Computed values

compound; case; theory; remark; result
neutral La atom interacting with a neutral Lu atom in vacuum; lowest electronic state found; scalar-relativistic r2SCAN; -; "energy of the next electron configuration found above the lowest at 0.6 Å separation 0.90 eV; energy of the next electron configuration found above the lowest at 0.7 Å separation 0.79 eV; energy of the next electron configuration found above the lowest at 0.8 Å separation 0.51 eV; energy of the next electron configuration found above the lowest at 0.9 Å separation 0.83 eV; energy of the next electron configuration found above the lowest at 1 Å separation 0.82 eV; energy of the next electron configuration found above the lowest at 1.1 Å separation 0.79 eV"
gaseous ZrCl; -; PBE0-D3(BJ); "spin-orbit coupling is treated only roughly; a ground state's spin is unsure"; "dipole moment μ 3.74 D; ε_HOMO -4.86 eV; theoretical HOMO–LUMO gap 2.96 eV; ZPE correction to the electronic energy 2.2 kJ mol⁻¹; standard entropy S° at 298 K 254 J/(mol K); harmonic IR peak position of the most intense band 370 cm⁻¹"
Ta adlayer on the Al-terminated Al3Ta(110) surface; 1.4 nm² cell; optB88-vdW//rev-vdW-DF2; "not checked against measurements; lies above a mixture of thinner and denser layers in rev-vdW-DF2"; "mean formation energy per adsorbate at 2.9 per nm², against Ta(s) 1.18 eV; mean formation energy per adsorbate at 4.3 per nm², against Ta(s) 1.32 eV; mean formation energy per adsorbate at 7.2 per nm², against Ta(s) 1.05 eV; mean formation energy per adsorbate at 8.6 per nm², against Ta(s) 0.89 eV; mean formation energy per adsorbate at 11.5 per nm², against Ta(s) 0.90 eV; mean formation energy per adsorbate at 12.9 per nm², against Ta(s) 0.85 eV"
HfO2(-111) (monoclinic, clean surface); one impact of a neutral 50 eV Ar atom, incident along the normal, on a line that passes 0.83 Å from O 1.0 Å below the top and 1.46 Å from Hf 1.5 Å below the top, slab at 0 K, depths below the host's highest atom, negative above it; r2SCAN molecular dynamics; one trajectory, not a mean; "rise in potential energy 380.4 fs into the simulation 18.47 eV; rise in potential energy 420.8 fs into the simulation 17.02 eV"
gas-phase reaction InH2(NMe2) → InH3 + MeN=CH2; -; PBE0-D3(BJ); not checked against measurements; "ΔrH(298 K) 120.8 kJ mol⁻¹; ΔS(298 K, 1 bar) for the reaction 151 J/(mol K)"
otherwise clean Al0.25Ga0.75N(10-10); "reaction NH3(g) + CH3* → NH2* + CH4(g) (exchange with a surface group; the molecule's H atom bonds to the surface group's C atom, and the rest of the molecule stays on the surface) at a surface Ga atom, a neighbouring N bears H, 1.29 nm² cell"; r2SCAN+rVV10; "not checked against measurements; one random arrangement of the alloy"; "energy of adsorption before reaction, with negative values for bound states -1.70 eV; ΔE_rxn from the separated reactants to the separated products -0.47 eV; energy change from separated reactants to products still adsorbed on the surface -0.75 eV; desorption energy of the gaseous product 0.28 eV"
Br⁻ production by DEA to gas-phase IrOBr3 with IrOBr2 as the neutral fragment; -; ωB97M-V//ωB97X-D3(BJ); not checked against measurements; thermodynamic threshold energy at 0 K -1.65 eV
(2×2)-O/Ru(0001) (0.25 ML, hcp hollow); "surface Ru atom (bonded to 9 Ru, and to N of the adsorbate; 1.2 Å below the adsorbate-free surface's top heavy atom) beside reacted NF3 (split into FN (on Ru) and 2 × F (on Ru)), coverage 0.99 per nm²"; PBEsol ΔSCF on r2SCAN+rVV10 geometries; "its lab check passed, but had no case like this; other products may be lower"; "Ru 3d5/2 XPS peak position on a Fermi-referenced binding-energy scale calibrated with one measured line 279.70 eV; Ru 3d5/2 BE shift from the substrate signal -0.29 eV"
rearranged form of bare β-Si3N4(0001); recoil ejection of N from the surface, kick 25° from the outward normal at a random open azimuth to the N atom, which has 2 N-Si bonds to the surface and is outermost, 1.50 nm² cell at 0 K, one trajectory after a recoil of 9.981 eV; r2SCAN molecular dynamics; -; "restoring force on the nitrogen atom at t = 5.5 fs 5.17 eV/Å; restoring force on the nitrogen atom at t = 10.93 fs 6.91 eV/Å; restoring force on the nitrogen atom at t = 19.22 fs 2.80 eV/Å; restoring force on the nitrogen atom at t = 32.82 fs 1.42 eV/Å; restoring force on the nitrogen atom at t = 53.47 fs 0.50 eV/Å"
amorphous Si2N2O surface terminated with 1.7 NH2, 3.4 OH and 3.4 NH groups per nm²; reaction O-H* + SiMe3(NMe2) → O-SiMe3* + HNMe2 (SiMe3(NMe2) = (dimethylamino)trimethylsilane), 1.18 nm² cell, gas at 10 Pa; transition-state theory on r2SCAN+rVV10; "this method missed its lab check on sticking probabilities; its edge-sharing tetrahedra may be unusually reactive; one patch of a glass that a learned potential made; the slab has a lower form"; "Arrhenius activation energy referenced to the adsorbed state at 250 °C 0.56 eV; log10 of the pre-exponential factor for the reaction from the adsorbed state in s⁻¹ at 250 °C 11.4; log10 of the forward rate constant from the adsorbed state (s⁻¹) at 250 °C 6.0; log10 k_r (reverse reaction, k_r in s⁻¹) at 250 °C -0.1; base-10 logarithm of the reactive sticking coefficient, 250 °C -5.3"
zincblende AlAs; substitutional fluorine on the arsenic site, charge +2, F relaxed off the site, no free-carrier scattering; HSE06 (partly with r2SCAN force constants) + T-matrix and Boltzmann transport; "the same calculation in r2SCAN missed its lab check on dopants that give free carriers; the defect's scattering is probably a little low"; "κ_L at 300 K with 1 × 10¹⁷ defects/cm³ 99.5 W/(m K); κ_L at 300 K with 1 × 10¹⁸ defects/cm³ 94.4 W/(m K); phonon thermal conductivity at 300 K and a defect density of 1 × 10¹⁹ cm⁻³ 66.5 W/(m K); lattice contribution to the thermal conductivity at 300 K with 1 × 10²⁰ defects per cm³ 25.9 W/(m K); κ_L at 300 K with 1 × 10²¹ defects/cm³ 8.43 W/(m K)"
CH2 adsorbed on bare Rh(111); coverage 1.01 per nm², intact; rev-vdW-DF2; "the same calculation in r2SCAN+rVV10 missed its lab check; at best metastable, as a reacted form is lower in r2SCAN+rVV10"; adsorption energy, defined as E(adsorbate/surface) − E(surface) − E(free adsorbate) -4.44 eV